{"compound": "AlN", "system": "Ti_Al-Mg_Al complex, charge +1, spin 1/2, about Cs symmetry, nucleus: N with 4 Al at 1.89 to 1.90 Å, 2.91 Å from the atom with the most spin", "method": "r²SCAN on HSE06 geometries", "remark": "in a test radical the isotropic part was over 25% off the all-electron value", "¹⁴N isotropic hyperfine coupling constant [MHz]": 3.82, "axial part b of the ¹⁴N hyperfine interaction (A∥ = a_iso + 2b) [MHz]": 3.59}
{"compound": "GaN", "system": "Sc_Ga-Mn_Ga complex, charge 0, spin 2, about Cs symmetry, nucleus: N with 3 Ga at 1.95 Å and 1 Mn at 2.04 Å, 2.04 Å from the atom with the most spin", "method": "DD-PBE0 on HSE06 geometries", "¹⁴N isotropic hyperfine coupling constant [MHz]": 4.07, "axial part b of the ¹⁴N hyperfine interaction (A∥ = a_iso + 2b) [MHz]": 0.74, "¹⁴N nuclear quadrupole coupling constant [MHz]": -1.28, "net unpaired spin inside the atomic Voronoi polyhedron [electrons]": 0.077}